Task: estimate the DFT (r2SCAN) result for the IDB* inversion domain boundary on (10-10) in cadmium(II) sulfide [#186] (ε_⊥ = −3% (tension positive), energies as enthalpies at the resulting constant normal stress, period 28 Å) (remark: not checked against measurements; a shift away from the gap comes only from the repetition).
Answer: calculated bandgap narrowing -0.023 eV, valence band edge shift with respect to the perfect crystal -0.001 eV and CBM shift relative to the perfect crystal 0.021 eV

Task: estimate the r2SCAN+rVV10 result for MoO2Cl2 adsorbed on a full inhibitor layer of acetylacetone (enol) (bound by Hacac → C5H7O2* + ½ H2; 3.4 per nm²), less one molecule per cell, on TiN (100), bare (1.78 nm² supercell) (remark: not checked against measurements; it binds more strongly between the inhibitors; the adsorbed precursor is ionized, so this holds only at about one per cell).
Answer: non-dissociative adsorption energy (negative if bound) -1.14 eV

Q: What does r2SCAN + spin-orbit coupling + Boltzmann transport with a constant mean free path give for MgCo6Ge6 [P6/mmm] (r2SCAN structure) (remark: the same calculation in r2SCAN missed its lab check; so anisotropic that a polycrystal's value can lie far from the mean)?
A: The ordinary Hall effect (OHE) coefficient in a weak a-axis magnetic field at 295 K (negative for electrons) is 3.29 ×10⁻¹⁰ m³/C, the ordinary weak-field Hall coefficient at 295 K with the field along the c axis (negative for electron-like carriers) is -8.54 ×10⁻¹⁰ m³/C and the ordinary ⟨R_H⟩ (295 K, B → 0, orientation average) is -0.655 ×10⁻¹⁰ m³/C.

Task: estimate the r2SCAN+rVV10//rev-vdW-DF2 result for SiF3CH3 on Si-terminated hexagonal MoSi2(10-11) (remark: the same calculation in rev-vdW-DF2 missed its lab check on binding energies).
Answer: harmonic-oscillator adsorption free energy at 10 Pa, 200 °C 0.79 eV, harmonic-oscillator adsorption free energy at 10 Pa, 300 °C 1.01 eV and harmonic-oscillator adsorption free energy at 10 Pa, 400 °C 1.23 eV

Q: What does transition-state theory on HSE06-D3(BJ)//r2SCAN+rVV10 give for RuO4 adsorbed on amorphous WO3 with 4.1 OH per nm² (a model of tungsten's native oxide) (1.46 nm² cell, gas at 10 Pa) (remark: not checked against measurements; one patch of a glass that a learned potential made)?
A: The lg θ_eq for molecular adsorption at 250 °C, with no reactions considered is -6.9.

Q: What does DFT (r2SCAN) give for the bound F–vacancy pair, with the vacancy on the Ta site, in tantalum monocarbide [#225] (F coordinated by 5 Ta and 7 C, host C displaced from the lattice sites)?
A: The partial charge on fluorine from Bader analysis is -0.86 e and the Bader atomic volume of fluorine is 10.4 Å³.

Q: What does DFT (r2SCAN) give for an O atom (bonded to 2 In, 1 Ga and 1 Zn; 2.74 Å from the defect) at an O vacancy holding one H (charge +1; as H on metal; the missing O was bonded to 1 In and 3 Zn; nearest metals Zn at 1.9 Å, In at 1.9 Å, Zn at 2.0 Å, Zn at 3.1 Å and Zn at 3.2 Å) in low-density a-InGaZnO4 (ρ = 4.75 g/cm³) (remark: such values missed their lab check; a learned potential made the glass)?
A: The ¹⁷O quadrupole coupling C_Q (eQV_zz/h) is 3.49 MHz and the quadrupolar asymmetry is 0.30.

Task: estimate the B2GP-PLYP-D3(BJ)//ωB97X-D3(BJ) result for gas-phase negative ion formation via e⁻ + TiF(OH)3 → Ti(OH)3⁻ + F (remark: not checked against measurements).
Answer: 0 K thermochemical threshold energy 5.62 eV

Q: What does one-shot HSE06 on r2SCAN+rVV10 orbitals and geometries give for a substrate-free ZrO2 film 6 cation layers thick, cut parallel to the (010) plane of the monoclinic P21/c crystal (each face losing 1 O per 27 Å² and gaining 2 F for every O lost) (remark: not checked against measurements)?
A: The surface energy γ (mean of both faces, relative to the crystal and free HF and H2O at 0 K) is 0.15 J/m², the total energy referenced to the monoclinic (P21/c) bulk crystal and isolated HF and H2O at T = 0 K is 41.2 meV per cation, the energy of the exchange reaction between the bare film and HF, evolving H2O, per O replaced by 2 F (negative if exothermic) is -1.919 eV and the IP − IP_bare (each from the bulk valence band edge and averaged over both faces) is 0.17 eV.

Task: estimate the harmonic transition-state theory on rev-vdW-DF2 result for CHC(CF3)O* + O* → CC(CF3)O* + OH* on Ru(0001) (remark: this method missed its lab check on barriers).
Answer: log₁₀(k_1/s⁻¹), forward step, per site with θ = 1 for each adsorbed reactant, T = 200 °C -2.3, log₁₀(k_1/s⁻¹), forward step, per site with θ = 1 for each adsorbed reactant, T = 300 °C 0.4, log₁₀(k_1/s⁻¹), forward step, per site with θ = 1 for each adsorbed reactant, T = 400 °C 2.4 and 300 °C reverse rate constant per site at unit coverages, log10(k/s⁻¹) 5.0

Task: estimate the PBE0-D3(BJ) on r2SCAN+rVV10 geometries result for one CO molecule in porous carbon-doped oxide (SiCOH) with a methyl-to-silicon ratio of 2:3 (Si27C18O45H54 supercell) (lowest-energy site in one cell, centered 3.28 Å from the nearest atom of the pristine glass, shortest contact C–H 3.03 Å) (remark: not checked against measurements; the glass is a bond-switching model).
Answer: solution energy (relative to the free gas, negative if bound) -0.25 eV

Task: estimate the r2SCAN+rVV10 result for SnS-structured monolayer GeSe (at +1% biaxial strain, uniform polarization reversal at fixed lattice, s is the path length over all atoms) (remark: not checked against measurements).
Answer: relative energy at path length s = 0.19 Å (initial state taken as zero) 62.5 meV per 4-atom cell, relative energy at path length s = 0.42 Å (initial state taken as zero) 296.6 meV per 4-atom cell, relative energy at path length s = 0.64 Å (initial state taken as zero) 414.5 meV per 4-atom cell, relative energy at path length s = 0.94 Å (initial state taken as zero) 271.4 meV per 4-atom cell and relative energy at path length s = 1.18 Å (initial state taken as zero) 220.3 meV per 4-atom cell

Q: What does DFT (r2SCAN) give for an O atom (bonded to 3 In and 1 Zn; 3.25 Å from the defect) at an O vacancy (charge +2; the missing O was bonded to 2 In and 2 Zn; nearest metals In at 2.4 Å, Zn at 2.7 Å, In at 2.8 Å, Zn at 3.2 Å and In at 3.6 Å) in amorphous oxide with a metal composition of In:Ga:Zn = 2:1:2 (remark: such values missed their lab check; a learned potential made the glass; includes a lasting rearrangement of the glass; the sign means little, as η is near 1)?
A: The ¹⁷O quadrupole coupling C_Q (eQV_zz/h) is -3.51 MHz and the quadrupolar asymmetry is 0.92.

Task: estimate the hybrid DFT (HSE06) result for a vacancy of Ca next to a vacancy of F in CaF2 [Fm-3m] (in its lowest form at each charge) (remark: the supercell may bias an open shell's anisotropy; not checked against measurements).
Answer: minimum dE_f/dε over defect orientations for biaxial tensile strain in the (001) plane, charge state 0 -89 meV/%, largest (most positive or least negative) strain derivative of the formation energy among defect orientations, (001) biaxial tension, q = 0 -24 meV/%, minimum ∂E_form/∂ε over orientations, uniaxial tension along [110] with lateral relaxation, charge state 0 -38 meV/% and maximum ∂E_form/∂ε over orientations, uniaxial tension along [110] with lateral relaxation, charge state 0 6 meV/%

Q: What does DFT (r2SCAN) give for wurtzite AlN with Mg on 8.33% of the cation sites and Ti on 8.33% of the cation sites ((0001) film at 0% biaxial strain, one quasi-random Al40Mg4Ti4N48 cell, lowest unconstrained path found for polarization reversal in 48 formula units) (remark: not checked against measurements)?
A: The ferroelectric switching barrier is 76.4 meV per formula unit.

Task: estimate the RPBE on rescaled r2SCAN geometries result for an unsupported (100) film with a thickness of 1.17 nm, made of niobium monophosphide [#109] (7 monolayers) (remark: this method missed its lab check on elements' work functions).
Answer: work function 4.46 eV

Task: estimate the DD-r2SCAN result for diffusion of interstitial Cu in sinoite (disilicon dinitride oxide) (path: the lowest for long-range travel along one line, charge +1) (remark: not checked against measurements).
Answer: diffusion energy barrier 0.27 eV, volume of migration, defined as +∂E_m/∂p 6.6 Å³, dE_m/dε for in-plane biaxial strain, (001) plane (ε > 0 in tension) -107 meV/% and strain coefficient of the migration energy under uniaxial tension along [100] -2 meV/%

Q: What does hybrid DFT (HSE06) give for a stack of nitrided GeO2 on Ge(001) (interface ID: 2) (remark: one small model of the interface; this method missed its lab check)?
A: The valence band discontinuity, E_v(Ge) − E_v(amorphous GeO2) is 3.35 eV and the conduction band offset (CBO) of amorphous GeO2 relative to Ge, positive if the amorphous GeO2 CBM is higher is 1.17 eV.

Task: estimate the r2SCAN-D4//PBE0-D3(BJ) result for the gas-phase reaction Sn(OEt)4 → SnH(OEt)3 + MeCHO (remark: not checked against measurements).
Answer: molar enthalpy of reaction, Δ_rH_m, at 298 K 94.2 kJ/mol

Task: estimate the r2SCAN + transition-state theory with r2SCAN vibrations result for Al–Ca vacancy pair in Al4Ca [#139] (remark: this method missed its lab check on diffusion in compounds; a lower path may exist; an unusually small prefactor, for which the harmonic approximation is untested).
Answer: log₁₀(D_d / cm² s⁻¹) of the defect itself at 300 °C, perpendicular to the c axis -16.7

Q: What does LAK on r2SCAN geometries give for an In atom (neighbours O at 2.05, 2.13, 2.13, 2.22 and 2.29 Å; nearest metal Ga at 3.27 Å; 2.25 Å from the defect) at an O vacancy (charge +1; the missing O was bonded to 4 In; nearest metals In at 2.2 Å, In at 2.3 Å, In at 2.3 Å, In at 2.4 Å and In at 3.6 Å) in amorphous In-Ga oxide (In:Ga = 3:1) (remark: a learned potential made the glass; it may ionize in a larger cell; this form is never the stable one in HSE06)?
A: The site-projected s spin magnetisation (PAW sphere) is 0.017 electrons, the p spin population ρ_p inside the atom's PAW sphere is 0.014 electrons and the d spin density integrated over the atom's PAW sphere is 0.007 electrons.

Q: What does RPBE at r2SCAN's lattice give for a C–C defect pair (C_i–C_Si) in 4H-carborundum [#186] (4H polytype, charge +1, Cs symmetry, local vibrational mode: the 3rd highest of 7)?
A: The harmonic wavenumber is 1096 cm^-1.

Q: What does optB88-vdW//r2SCAN+rVV10 give for the reaction O-H* + Hf(OtBu)4 → O-Hf(OtBu)3* + tBuOH (Hf(OtBu)4 = tetrakis(tert-butoxo)hafnium) at a full inhibitor layer of butanethiol (bound by BuSH + OH* → C4H9S* + H2O; 3.3 per nm²), less one molecule per cell, on amorphous HfO2 with 6.7 OH/nm² (1.19 nm² supercell) (remark: not checked against measurements; an unconfirmed saddle; one patch of a glass that a learned potential made)?
A: The E_TS relative to the separated reactants is -1.01 eV and the ΔE_TS, inhibited minus uninhibited surface, each at its best site is 1.04 eV.

Task: estimate the r2SCAN+rVV10//rev-vdW-DF2 result for CH3Cl adsorbed on Ni-terminated δ-Ni2Si(100) (axes b < a < c) (remark: the same calculation in rev-vdW-DF2 missed its lab check on binding energies).
Answer: harmonic-oscillator adsorption free energy at 10 Pa, 200 °C 0.20 eV, harmonic-oscillator adsorption free energy at 10 Pa, 300 °C 0.41 eV and harmonic-oscillator adsorption free energy at 10 Pa, 400 °C 0.62 eV